Computed values

1. orthorhombic perovskite LaGaO₃(010) surface: r2SCAN meta-GGA (remark: on (010), nearest to O) H₂ dissociation barrier starting from the gas-phase molecule at the r2SCAN level 0.54 eV, activation barrier Ea for H₂(ads) dissociation calculated with the r2SCAN functional 0.66 eV, energy of the H₂ dissociation transition state with the r2SCAN functional 0.54 eV
2. monoclinic Mg₁₈Ni₈CdInSb₈Te₁₂(001) surface (Pm): r2SCAN meta-GGA (remark: on the second side of (001), nearest to Ni) H₂ dissociation barrier starting from the gas-phase molecule at the r2SCAN level 0.3 eV, energy of the H₂ dissociation transition state with the r2SCAN functional 0.30 eV
3. orthorhombic CeSi(010) surface (Cmcm): r2SCAN meta-GGA (remark: on (010), next to Ce and Si) H₂ dissociation barrier starting from the gas-phase molecule at the r2SCAN level 0.1 eV, activation barrier Ea for H₂(ads) dissociation calculated with the r2SCAN functional 0.28 eV, energy of the H₂ dissociation transition state with the r2SCAN functional 0.10 eV
4. triclinic Ac₆PdI₁₀(001) surface (P-1): r2SCAN meta-GGA (remark: on (001), next to Ac) H₂ dissociation barrier starting from the gas-phase molecule at the r2SCAN level 0.28 eV, activation barrier Ea for H₂(ads) dissociation calculated with the r2SCAN functional 0.33 eV, energy of the H₂ dissociation transition state with the r2SCAN functional 0.28 eV
5. Ti3NbC4 (Pm-3m), (100) surface: r2SCAN meta-GGA (remark: on the TiC side of (100), next to C and Ti) H₂ dissociation barrier starting from the gas-phase molecule at the r2SCAN level 0.56 eV, activation barrier Ea for H₂(ads) dissociation calculated with the r2SCAN functional 0.69 eV, energy of the H₂ dissociation transition state with the r2SCAN functional 0.56 eV, r2SCAN energy of H₂ fragments coadsorbed on neighboring sites 0.48 eV
6. Nb6As7 (P-6m2), (0001) surface: r2SCAN meta-GGA (remark: on (0001), nearest to As) H₂ dissociation barrier starting from the gas-phase molecule at the r2SCAN level 0.65 eV, energy of the H₂ dissociation transition state with the r2SCAN functional 0.65 eV, r2SCAN energy of H₂ fragments coadsorbed on neighboring sites -0.45 eV
7. rhombohedral Ni₄RhGaAl₄(11-20) surface (R3m): r2SCAN meta-GGA (remark: on (11−20), nearest to Rh) H₂ dissociation barrier starting from the gas-phase molecule at the r2SCAN level 0.1 eV
8. In2Ta3S6 (R32), (0001) surface: r2SCAN meta-GGA (remark: on (0001), next to In and S) H₂ dissociation barrier starting from the gas-phase molecule at the r2SCAN level 2.02 eV, energy of the H₂ dissociation transition state with the r2SCAN functional 2.02 eV
9. Mg3Rh2Cu2CdSb4 (Pm), (100) surface: r2SCAN meta-GGA (remark: on the RhCdSb side of (100), with the saddle 0.25 eV below the gas) H₂ dissociation barrier starting from the gas-phase molecule at the r2SCAN level 0 eV
10. cubic IrInSn(110) surface (F-43m): r2SCAN meta-GGA (remark: on (110), nearest to Ir) H₂ dissociation barrier starting from the gas-phase molecule at the r2SCAN level 0.05 eV, energy of the H₂ dissociation transition state with the r2SCAN functional 0.05 eV
11. orthorhombic BaTiN₂(010) surface (Cmce): r2SCAN meta-GGA (remark: on (010), with the saddle 0.04 eV below the gas) H₂ dissociation barrier starting from the gas-phase molecule at the r2SCAN level 0 eV
12. MgTiV4O9 (P-3), (01-12) surface: r2SCAN meta-GGA (remark: on (01−12), next to O and V) H₂ dissociation barrier starting from the gas-phase molecule at the r2SCAN level 0.36 eV, activation barrier Ea for H₂(ads) dissociation calculated with the r2SCAN functional 0.64 eV, energy of the H₂ dissociation transition state with the r2SCAN functional 0.36 eV, r2SCAN energy of H₂ fragments coadsorbed on neighboring sites 0.10 eV
13. Ni2PtCu2Al5 (P4/mmm), (110) surface: r2SCAN meta-GGA (remark: on (110), nearest to Ni) H₂ dissociation barrier starting from the gas-phase molecule at the r2SCAN level 0.19 eV
14. trigonal Lu₂TlB₃(0001) surface (P-3m1): r2SCAN meta-GGA (remark: on the Lu side of (0001), nearest to Lu) H₂ dissociation barrier starting from the gas-phase molecule at the r2SCAN level 0.2 eV, energy of the H₂ dissociation transition state with the r2SCAN functional 0.20 eV
15. tetragonal Ru₄Zn₂Si₃(001) surface (I4/mmm): r2SCAN meta-GGA (remark: on (001), next to Ru and Zn) H₂ dissociation barrier starting from the gas-phase molecule at the r2SCAN level 1.34 eV, energy of the H₂ dissociation transition state with the r2SCAN functional 1.34 eV, r2SCAN energy of H₂ fragments coadsorbed on neighboring sites 0.46 eV
16. orthorhombic Li₄MgO₃(321) surface (Ibca): r2SCAN meta-GGA (remark: on (321), nearest to Li and O) H₂ dissociation barrier starting from the gas-phase molecule at the r2SCAN level 0.27 eV, activation barrier Ea for H₂(ads) dissociation calculated with the r2SCAN functional 0.34 eV, energy of the H₂ dissociation transition state with the r2SCAN functional 0.27 eV
17. monoclinic N₃S₄O₂F(10-2) surface (P2₁/c): r2SCAN meta-GGA (remark: on (10−2), next to S) H₂ dissociation barrier starting from the gas-phase molecule at the r2SCAN level 1.3 eV, energy of the H₂ dissociation transition state with the r2SCAN functional 1.30 eV
18. trigonal Hf₂Sb₂N(0001) surface (P-3m1): r2SCAN meta-GGA (remark: on (0001), next to Hf and Sb) H₂ dissociation barrier starting from the gas-phase molecule at the r2SCAN level 2.57 eV, energy of the H₂ dissociation transition state with the r2SCAN functional 2.57 eV
19. CrSi2-type HfSn₂(11-21) surface: r2SCAN meta-GGA (remark: on (11−21), with the saddle 0.11 eV below the gas) H₂ dissociation barrier starting from the gas-phase molecule at the r2SCAN level 0 eV
20. tetragonal Ta₅Sb₄(110) surface (I4/m): r2SCAN meta-GGA (remark: on (110), with the saddle 0.02 eV below the gas) H₂ dissociation barrier starting from the gas-phase molecule at the r2SCAN level 0 eV
21. rhombohedral NdMo₆O₂S₆(11-20) surface (R-3): r2SCAN meta-GGA (remark: on (11−20), next to Mo and S) H₂ dissociation barrier starting from the gas-phase molecule at the r2SCAN level 0.43 eV, activation barrier Ea for H₂(ads) dissociation calculated with the r2SCAN functional 0.76 eV, energy of the H₂ dissociation transition state with the r2SCAN functional 0.43 eV, r2SCAN energy of H₂ fragments coadsorbed on neighboring sites 0.39 eV
22. HfTaO3N (P21), (100) surface: r2SCAN meta-GGA (remark: on (100), next to Hf and O) H₂ dissociation barrier starting from the gas-phase molecule at the r2SCAN level 0.15 eV, activation barrier Ea for H₂(ads) dissociation calculated with the r2SCAN functional 0.42 eV, energy of the H₂ dissociation transition state with the r2SCAN functional 0.15 eV, r2SCAN energy of H₂ fragments coadsorbed on neighboring sites -0.06 eV
23. triclinic TiZnAl₁₇As₁₉(2-53) surface (P1): r2SCAN meta-GGA (remark: on the second side of (2−53), with the saddle 0.06 eV below the gas) H₂ dissociation barrier starting from the gas-phase molecule at the r2SCAN level 0 eV
24. Ru5Os3PdPt (R3m), (0001) surface: r2SCAN meta-GGA (remark: on the Pd side of (0001)) H₂ dissociation barrier starting from the gas-phase molecule at the r2SCAN level 0 eV